Computed values

* MnZn [Pm3̄m], (110) face, 4.2 Å film: LDA density of states within about 0.2 eV of the Fermi energy 1.456 states/eV per atom, spin polarisation in the vicinity of the Fermi level -67.24 %, highest spin moment of any atom 2.954 μB
* Fe2CoNi [Cm], (010) surface, 6.3 Å film: PBE density of states within about 0.2 eV of the Fermi energy 0.995 states/eV per atom, spin polarisation in the vicinity of the Fermi level -65.49 %, highest spin moment of any atom 2.913 μB
* MnCuZn2 [P4/mmm], (110) surface, 5.8 Å film: LDA density of states within about 0.2 eV of the Fermi energy 0.638 states/eV per atom, spin polarisation in the vicinity of the Fermi level -27.81 %, highest spin moment of any atom 3.588 μB
* Ir₃Rh [I4/mmm], (100) face, 5.7 Å film: PBE density of states within about 0.2 eV of the Fermi energy 1.318 states/eV per atom
* Ta₂NbN₃ [Amm2], (010) face, 5.9 Å film: PBEsol density of states within about 0.2 eV of the Fermi energy 0.567 states/eV per atom
* Mn₃Ir [P6₃/mmc], (0001) face, 6.1 Å film: PBE (remark: doubtful) density of states within about 0.2 eV of the Fermi energy 1.734 states/eV per atom
* titanium(II) hydride, (101) film, about 8 Å thick, with O for the outermost H: LDA (remark: doubtful) density of states within about 0.2 eV of the Fermi energy 0.363 states/eV per atom
* LaIrNiAs₂ [P4/nmm], (100) face, 4.4 Å film: PBE density of states within about 0.2 eV of the Fermi energy 0.579 states/eV per atom
* CoNiGe2 [Pmn21], (010) surface, 15.8 Å film: PBEsol density of states within about 0.2 eV of the Fermi energy 0.658 states/eV per atom
* ZrTiSi₂ [Pmn2₁], (100) face, 5.6 Å film: r2SCAN density of states within about 0.2 eV of the Fermi energy 0.457 states/eV per atom
* HfTaC2 [P4/mmm]: PBE density of states within about 0.2 eV of the Fermi energy 0.266 states/eV per atom, average electron speed at the Fermi level 8.058 10⁵ m/s
* AgAl₃ [C2/m], (001) face, 5.0 Å film: PBE (remark: doubtful) density of states within about 0.2 eV of the Fermi energy 0.366 states/eV per atom
* HfTiGe₂Si₂ [C2]: PW91 density of states within about 0.2 eV of the Fermi energy 0.340 states/eV per atom
* TiSnS4 [C2/m], sheet, 1 layer: optB86b-vdW density of states within about 0.2 eV of the Fermi energy 0.129 states/eV per atom
* WCrN2 [I4mm], (110) surface, 3.9 Å film: LDA (remark: doubtful: the k-mesh, or the interpolation on it, may be too coarse) density of states within about 0.2 eV of the Fermi energy 0.488 states/eV per atom
* L12 AuCu₃ [Pm3̄m], (111) face, 8.6 Å film: MS2 density of states within about 0.2 eV of the Fermi energy 0.287 states/eV per atom
* MgAl [P2/m], (001) surface, 22.7 Å film: PBE density of states within about 0.2 eV of the Fermi energy 0.404 states/eV per atom
* MnP-type palladium monosilicide [Pnma], (100) face, 8.3 Å film: PBE density of states within about 0.2 eV of the Fermi energy 0.384 states/eV per atom
* Ti₃CN₂ [C2/m], (100) face, 9.0 Å film: r2SCAN density of states within about 0.2 eV of the Fermi energy 0.410 states/eV per atom
* TiVSi₄ [F222], (110) face, 4.1 Å film: PBEsol density of states within about 0.2 eV of the Fermi energy 0.681 states/eV per atom
* nickel monosilicide, (001) film, about 8 Å thick, with Ge for the outermost Si: PBEsol density of states within about 0.2 eV of the Fermi energy 0.377 states/eV per atom
* Hf3TiCN3 [P4mm], (110) surface, 6.8 Å film: r2SCAN+rVV10 (remark: doubtful) density of states within about 0.2 eV of the Fermi energy 0.208 states/eV per atom
* Pt2Mo-type MoNi₂, (001) face, 7.6 Å film: PBE density of states within about 0.2 eV of the Fermi energy 1.206 states/eV per atom
* Sn₂PbSi [P2₁/m]: r2SCAN density of states within about 0.2 eV of the Fermi energy 0.070 states/eV per atom